[PBEsol] CaMg₄Ag₂(001) surface (space group P4₂/mnm), t_film = 6.8 Å: E_vac − EF = 3.54 eV
[HSE06] AgMnSe₂ (space group P3̄m1): maximum site-projected spin moment = 4.379 Bohr magnetons
[HISS] Tl₂MnCl₂Br₄(101) surface (space group I4/mmm), t_film = 11.4 Å: ionization energy = 7.65 eV
[PBEsol] Mn₂Co₃Ge (space group P3̄m1): B0 = 228 GPa
[PBEsol] Sc₈AsPS₄ (space group Amm2): volume = 18.3 Å3/atom
[PBEsol] La₅SiTe₄ (space group I4/m), barium substituting for lanthanum (BaLa) (next to 2 Si and 4 Te), substitution level 1/20: average DOS within approximately ±0.4 eV of the Fermi level = 0.540 states/eV per atom
[rVV10] B7N4P3 (space group Cm): frequency of the lowest Γ-point optical mode (negative values denote imaginary frequencies) = 43.58 cm^-1
[optB88-vdW] Y2Pd3RhGe4 (space group P-4m2), neutral Pd-on-Ge antisite (site 2 of 3), 40-atom cell, from the pure elements (remark: doubtful: it includes the strain energy of another functional's geometry): formation energy = -0.42 eV
[HSE06] La₂CoPd₃Ge₄ (space group P4mm), strontium substituting for lanthanum (SrLa) (18-fold site), substitution level 1/8: substitution energy E_sub = 1.35 eV
[r²SCAN] LaScAu₄In₂ (space group R3̄m), cadmium substituting for gold (CdAu) (14-fold site), substitution level 1/16: average DOS within approximately ±0.4 eV of the Fermi level = 0.421 states/eV per atom
[vdW-DF3-opt2] Ti₃Nb₂W₂N₇ (space group P3m1): average DOS within approximately ±0.4 eV of the Fermi level = 0.380 states/eV per atom
[HISS] K₂CaSn₂S₄ (space group C2/m): theoretical minimum direct energy gap = 1.902 eV
[AM05] RhCo₂(100) surface (space group P4/nmm), t_film = 6.5 Å: average DOS within approximately ±0.2 eV of the Fermi level = 1.433 states/eV per atom, degree of spin polarisation around EF = -34.13 %, maximum site-projected spin moment = 1.868 Bohr magnetons
[HSE06] In₂PbF₄ (space group I4/mmm), two-dimensional crystal, 2 layers thick: ionization energy = 4.83 eV
[PBEsol] Pb4SnS5 (space group R-3m): theoretical HOMO-LUMO energy gap ΔEHL = 0.000 eV
[HSE06] Ti₄C₂PSe(112̄0) surface (space group P6̄m2), t_film = 8.0 Å: average DOS within approximately ±0.2 eV of the Fermi level = 0.322 states/eV per atom